r2SCAN+rVV10 predicts that the reaction Sb(CH3)3(g) → Sb(CH3)2* + CH3* (dissociative adsorption) at two neighbouring rebonded atoms at a step's foot (bare Si and bare Si) on otherwise H-covered Si(001)-(2×1) with SB steps (rebonded) (4.73 nm² cell) has a Sb-Si internuclear distance across the new bond in the optimized product structure of 2.59 Å and a C-Si internuclear distance across the new bond in the optimized product structure of 1.89 Å.